Calculated properties

SrPt5Si3 [Cmcm] by r2SCAN meta-GGA -> partial DOS of Sr 4d states at EF per eV and Sr atom 0.27, partial DOS of Pt 5d states at EF per eV and Pt atom 0.26, partial DOS of Si 3p states at EF per eV and Si atom 0.30
Ba2RbTeO6 [P21/c, monoclinic] by r2SCAN meta-GGA -> partial DOS of Ba 5d states at EF per eV and Ba atom 0.031, partial DOS of Te 5s states at EF per eV and Te atom 0.00, partial DOS of Te 5p states at EF per eV and Te atom 0.001, partial DOS of O 2p states at EF per eV and O atom 0.45
TiFeSi (titanium iron silicide) [Pnma, orthorhombic] by r2SCAN meta-GGA -> partial DOS of Ti 3d states at EF per eV and Ti atom 0.36, partial DOS of Fe 3d states at EF per eV and Fe atom 0.31, partial DOS of Si 3p states at EF per eV and Si atom 0.055
LaRuRh2Ga4 intermetallic [R-3m, rhombohedral] by r2SCAN meta-GGA -> partial DOS of La 5d states at EF per eV and La atom 0.69, partial DOS of La 4f states at EF per eV and La atom 0.063, partial DOS of Ru 4d states at EF per eV and Ru atom 0.54, partial DOS of Rh 4d states at EF per eV and Rh atom 0.36, partial DOS of Ga 4s states at EF per eV and Ga atom 0.011, partial DOS of Ga 4p states at EF per eV and Ga atom 0.18
Zr4In5Ga2 intermetallic [P2/m, monoclinic] by r2SCAN meta-GGA -> partial DOS of Zr 4d states at EF per eV and Zr atom 0.92, partial DOS of In 5s states at EF per eV and In atom 0.024, partial DOS of In 5p states at EF per eV and In atom 0.16, partial DOS of Ga 4s states at EF per eV and Ga atom 0.019, partial DOS of Ga 4p states at EF per eV and Ga atom 0.18
NiSr2SbN [P4/mmm, tetragonal] by r2SCAN meta-GGA -> partial DOS of Sr 4d states at EF per eV and Sr atom 0.10, partial DOS of Ni 3d states at EF per eV and Ni atom 0.64, partial DOS of Sb 5s states at EF per eV and Sb atom 0.012, partial DOS of Sb 5p states at EF per eV and Sb atom 0.30, partial DOS of N 2p states at EF per eV and N atom 0.39
Sc2ZnGa3 intermetallic [Fmmm, orthorhombic] by r2SCAN meta-GGA -> partial DOS of Sc 3d states at EF per eV and Sc atom 0.87, partial DOS of Zn 3d states at EF per eV and Zn atom 0.017, partial DOS of Ga 4s states at EF per eV and Ga atom 0.017, partial DOS of Ga 4p states at EF per eV and Ga atom 0.21
Fe2Pt8Au intermetallic [C2/m, monoclinic] by r2SCAN meta-GGA -> partial DOS of Fe 3d states at EF per eV and Fe atom 0.59, partial DOS of Pt 5d states at EF per eV and Pt atom 0.63, partial DOS of Au 5d states at EF per eV and Au atom 0.23
Zr2Ni3Ir3 intermetallic [Pmmm, orthorhombic] by r2SCAN meta-GGA -> partial DOS of Zr 4d states at EF per eV and Zr atom 0.18, partial DOS of Ni 3d states at EF per eV and Ni atom 0.44, partial DOS of Ir 5d states at EF per eV and Ir atom 0.52
Cr4GeTe8 [F-43m] by r²SCAN+rVV10 -> partial DOS of Cr 3d states at EF per eV and Cr atom 0.18, partial DOS of Ge 4s states at EF per eV and Ge atom 0.11, partial DOS of Ge 4p states at EF per eV and Ge atom 0.12, partial DOS of Te 5s states at EF per eV and Te atom 0.010, partial DOS of Te 5p states at EF per eV and Te atom 0.29
K2MgNpO6 [Fm-3m] by r2SCAN meta-GGA -> partial DOS of Np 6d states at EF per eV and Np atom 0.003, partial DOS of Np 5f states at EF per eV and Np atom 0.54, partial DOS of O 2p states at EF per eV and O atom 1.39
La2Ni3RhAs4 (lanthanum nickel rhodium arsenide) [P-4m2, tetragonal] by r2SCAN meta-GGA -> partial DOS of La 5d states at EF per eV and La atom 0.26, partial DOS of La 4f states at EF per eV and La atom 0.063, partial DOS of Ni 3d states at EF per eV and Ni atom 0.52, partial DOS of Rh 4d states at EF per eV and Rh atom 0.73, partial DOS of As 4s states at EF per eV and As atom 0.017, partial DOS of As 4p states at EF per eV and As atom 0.20
ZnSn [P63/mmc] by r2SCAN meta-GGA -> partial DOS of Zn 3d states at EF per eV and Zn atom 0.013, partial DOS of Sn 5s states at EF per eV and Sn atom 0.061, partial DOS of Sn 5p states at EF per eV and Sn atom 0.51
CaAu11Al intermetallic [C2/m, monoclinic] by r2SCAN meta-GGA -> partial DOS of Ca 3d states at EF per eV and Ca atom 0.24, partial DOS of Au 5d states at EF per eV and Au atom 0.081, partial DOS of Al 3p states at EF per eV and Al atom 0.44
Sr3CrN3 (strontium chromium nitride) [P63/m, hexagonal] by r2SCAN meta-GGA -> partial DOS of Sr 4d states at EF per eV and Sr atom 0.16, partial DOS of Cr 3d states at EF per eV and Cr atom 0.17, partial DOS of N 2p states at EF per eV and N atom 0.021
LaIrP [I41md] by r2SCAN meta-GGA -> partial DOS of La 5d states at EF per eV and La atom 0.43, partial DOS of La 4f states at EF per eV and La atom 0.074, partial DOS of Ir 5d states at EF per eV and Ir atom 0.56, partial DOS of P 3p states at EF per eV and P atom 0.38
Sc2PtAu [Pmc21] by r2SCAN meta-GGA -> partial DOS of Sc 3d states at EF per eV and Sc atom 0.81, partial DOS of Pt 5d states at EF per eV and Pt atom 0.10, partial DOS of Au 5d states at EF per eV and Au atom 0.048
Ag2K2TeSe4 [C2/m, monoclinic] by r²SCAN+rVV10 -> partial DOS of Ag 4d states at EF per eV and Ag atom 0.069, partial DOS of Te 5s states at EF per eV and Te atom 0.00, partial DOS of Te 5p states at EF per eV and Te atom 0.082, partial DOS of Se 4p states at EF per eV and Se atom 0.16
PdIn2Sn2 intermetallic [I41/amd, tetragonal] by r2SCAN meta-GGA -> partial DOS of Pd 4d states at EF per eV and Pd atom 0.22, partial DOS of In 5s states at EF per eV and In atom 0.16, partial DOS of In 5p states at EF per eV and In atom 0.31, partial DOS of Sn 5s states at EF per eV and Sn atom 0.12, partial DOS of Sn 5p states at EF per eV and Sn atom 0.37
AgInGa [Pmmm] by r2SCAN meta-GGA -> partial DOS of Ag 4d states at EF per eV and Ag atom 0.055, partial DOS of In 5s states at EF per eV and In atom 0.060, partial DOS of In 5p states at EF per eV and In atom 0.34, partial DOS of Ga 4s states at EF per eV and Ga atom 0.089, partial DOS of Ga 4p states at EF per eV and Ga atom 0.29
Sc2Ru3Ga intermetallic [R-3m, rhombohedral] by r2SCAN meta-GGA -> partial DOS of Sc 3d states at EF per eV and Sc atom 0.51, partial DOS of Ru 4d states at EF per eV and Ru atom 0.61, partial DOS of Ga 4s states at EF per eV and Ga atom 0.061, partial DOS of Ga 4p states at EF per eV and Ga atom 0.27
Pd2Ni2TiZrHfAs4 [Pm, monoclinic] by r2SCAN meta-GGA -> partial DOS of As 4p states at EF per eV and As atom 0.062
La3InTe2 (lanthanum indium telluride) [Immm, orthorhombic] by r²SCAN+rVV10 -> partial DOS of La 5d states at EF per eV and La atom 0.34, partial DOS of La 4f states at EF per eV and La atom 0.058, partial DOS of In 5s states at EF per eV and In atom 0.002, partial DOS of In 5p states at EF per eV and In atom 0.45, partial DOS of Te 5s states at EF per eV and Te atom 0.003, partial DOS of Te 5p states at EF per eV and Te atom 0.039
AuGaAl intermetallic [P4/nmm, tetragonal] by r2SCAN meta-GGA -> partial DOS of Au 5d states at EF per eV and Au atom 0.067, partial DOS of Ga 4s states at EF per eV and Ga atom 0.10, partial DOS of Ga 4p states at EF per eV and Ga atom 0.32, partial DOS of Al 3p states at EF per eV and Al atom 0.30